Calculations on the point defect Bi(Si) in alpha-quartz SiO₂ (charge +1, atom: Si with 4 O at 1.60 to 1.67 Å, 3.3 Å from the defect) with DFT (r2SCAN) yield a QTAIM atomic charge of Si in the ground state of 3.22 e and a defect-induced change in the Bader charge on silicon of -0.01 e.

With r²SCAN on r²SCAN+rVV10 geometries, we obtain for a Si atom (bonded to 4 O) of intact adsorbed Si(OEt)4 on clean Ir(111) (areal coverage of 0.98 per square nanometer) a Q_Bader of Si (ground state) of 3.19 e, a Bader charge on core-ionised Si, counting the hole's positive charge of 3.38 e and an adsorbate Bader electron gain in the core-hole state (overstates charge transfer) of 0.39.

With r²SCAN on r²SCAN+rVV10 geometries, we obtain for a surface Si atom (bonded to 3 Co and 3 Si, and to F of the adsorbate; 0.1 Å below the adsorbate-free surface's top heavy atom) beside adsorbed atomic F on clean CoSi₂(111) with the surface stacking sequence Si/Co/Si (areal coverage of 0.91 per square nanometer) a Q_Bader of Si (ground state) of 1.18 e and a Bader charge on core-ionised Si, counting the hole's positive charge of 0.41 e.

Calculations on a surface Si atom (bonded to 3 Si, and to I of the adsorbate; 1.9 Å below the adsorbate-free surface's top heavy atom) beside reacted HfI4 (split into ClHfI3 (with Cl from the slab, with no bond to the surface) and I (on Si)) on dimerized Si(100) (2×1) with a monolayer of Cl, one on each dimer atom (areal coverage of 0.85 per square nanometer) with r²SCAN on r²SCAN+rVV10 geometries (remark: other products may be lower) yield a Q_Bader of Si (ground state) of 0.46 e and a Bader charge on core-ionised Si, counting the hole's positive charge of -0.94 e.

With r²SCAN on r²SCAN+rVV10 geometries, we obtain for a surface Si atom (bonded to 6 Ni, and to Si of the adsorbate; 1.4 Å below the adsorbate-free surface's top heavy atom) beside reacted SiH2 (split into SiH (on Ni and Si) and H (on Ni)) on bare Pnma-NiSi(010) (shortest cell edge along b) (areal coverage of 0.89 per square nanometer) (remark: the thin slab distorts; the surface is metastable, as it has a lower form; other products may be lower) a Q_Bader of Si (ground state) of 0.52 e and a Bader charge on core-ionised Si, counting the hole's positive charge of -0.39 e.

With r²SCAN on r²SCAN+rVV10 geometries, we obtain for a Si atom (in C3H7Cl2Si; bonded to C and 2 Cl, and to N of the surface) of the adsorbed product of the step N-H* + Si(nPr)Cl3 → N-Si(nPr)Cl2* + HCl on (0001)-oriented β-Si₃N₄ with surface concentrations of 6.0 × 10¹⁴ NH₂/cm² and 6.0 × 10¹⁴ NH/cm² (areal coverage of 0.67 per square nanometer) (remark: the product may have lower forms) a Q_Bader of Si (ground state) of 2.90 e, a Bader charge on core-ionised Si, counting the hole's positive charge of 2.32 e and an adsorbate Bader electron gain in the core-hole state (overstates charge transfer) of 0.36.

Calculations on interstitial Si in amorphous Cu₅₀Ta₅₀ (optimized from starting points in the largest free-volume pockets, avg. over sites) with DFT (r2SCAN) (remark: a learned potential made the glass) yield a QB(Si) at the TS of the lowest-Ea hop of -0.36 e, a VB(Si) at the TS of the lowest-Ea hop of 14.7 Å³, a Si magmom at the transition state of the easiest hop of 0.0 μB and a distance between Si and the closest neighboring atom at the saddle point of the lowest-barrier jump of 2.22 angstrom.

With r²SCAN on r²SCAN+rVV10 geometries, we obtain for a Si atom (bonded to C and 3 Cl, and to O of the surface) of intact adsorbed Si(nPr)Cl3 on non-crystalline Al₂O₃ carrying 7.2 OH per nm² of surface (areal coverage of 0.90 per square nanometer) (remark: one small patch, and a learned potential made the glass; the surface is metastable, as it has a lower form; at best metastable, as a reacted form is lower; a bond of the surface opens) a Q_Bader of Si (ground state) of 2.86 e, a Bader charge on core-ionised Si, counting the hole's positive charge of 2.13 e and an adsorbate Bader electron gain in the core-hole state (overstates charge transfer) of 0.22.

Calculations on a Si atom (bonded to H and 3 N) of gaseous tris(dimethylamino)silane (SiH(NMe2)3) (isolated molecular species) with r²SCAN on r²SCAN+rVV10 geometries yield a Q_Bader of Si (ground state) of 2.98 e and a Bader charge on core-ionised Si, counting the hole's positive charge of 2.78 e.

With DFT (r2SCAN), we obtain for Si on C's site next to a vacancy of C in 4H-SiC (space group P63mc) (4H polytype, charge 0, on the C site with 4 Si at 1.89 Å and the C site with 4 Si at 1.88 to 1.90 Å, atom: Si with 4 Si at 2.16 to 2.23 Å, part of the defect) (remark: leaves out electrons in basins with no nucleus) a QTAIM atomic charge of Si in the ground state of 1.28 e.

Calculations on a Si atom (in SiH3; bonded to 3 H, and to O of the surface) of reacted trisilylamine (split into SiH3 (on O) and H6NSi2 (on Hf)) on bare monoclinic HfO2(-111) (coverage 0.76 per nm²) with r²SCAN on r²SCAN+rVV10 geometries (remark: other products may be lower) yield a Q_Bader of Si (ground state) of 2.77 e, a Bader charge on core-ionised Si, counting the hole's positive charge of 2.16 e and an adsorbate Bader electron gain in the core-hole state (overstates charge transfer) of 0.30.

With DFT (r2SCAN), we obtain for the point defect Si(Hf) in HfSiO₄ (space group I4₁/amd, tetragonal) (in the q = 0 charge state) an average net Bader charge of 2 silicon atoms at a distance of 3.2 Å from the defect centre of 3.18 e, a Bader atomic charge at a single Hf site (distance to defect centre: 3.3 Å) of 2.72 e, a Bader atomic charge at a single Si site (distance to defect centre: 3.5 Å) of 3.18 e, a Bader atomic charge at a single Si site (distance to defect centre: 3.6 Å) of 3.19 e and a Bader atomic charge at a single Hf site (distance to defect centre: 3.6 Å) of 2.73 e.

Calculations on the point defect Si(N) in NbN (space group P-6m2, hexagonal) with DFT (r2SCAN) yield a partial charge on silicon from Bader analysis of -0.59 e, a magnetic moment on the Si atom of 0.0 μB, a relaxation volume of 11.7 Å³, a shortest Si-Nb interatomic distance of 2.35 angstrom and a shortest Si-N interatomic distance of 2.93 angstrom.

Calculations on a Si atom (in ClH2Si; bonded to 2 H and Cl, and to Ge of the surface) of reacted SiH2Cl2 (split into ClH2Si (on Ge) and Cl (on Ge)) on bare Ge(100), with buckled dimers (p(2×2)) (coverage 0.78 per nm²) with r²SCAN on r²SCAN+rVV10 geometries (remark: other products may be lower) yield a Q_Bader of Si (ground state) of 2.11 e, a Bader charge on core-ionised Si, counting the hole's positive charge of 1.25 e and an adsorbate Bader electron gain in the core-hole state (overstates charge transfer) of 0.74.

Calculations on the point defect Si(Al) in RuAl (space group Pm-3m, cubic) with DFT (r2SCAN) yield a partial charge on silicon from Bader analysis of 0.58 e, a magnetic moment on the Si atom of 0.0 μB, a relaxation volume of -2.4 Å³, a shortest Si-Ru interatomic distance of 2.53 angstrom and a shortest Si-Al interatomic distance of 3.02 angstrom.

With r²SCAN on r²SCAN+rVV10 geometries, we obtain for a Si atom (in H7NSi3; bonded to 2 H and N, and to 2 Ni and Al of the surface) of reacted trisilylamine (split into H7NSi3 (on Al and Ni) and 2 × H (on Ni)) on clean NiAl(110) (areal coverage of 1.08 per square nanometer) (remark: other products may be lower) a Q_Bader of Si (ground state) of 1.81 e, a Bader charge on core-ionised Si, counting the hole's positive charge of 0.84 e and an adsorbate Bader electron gain in the core-hole state (overstates charge transfer) of 1.20.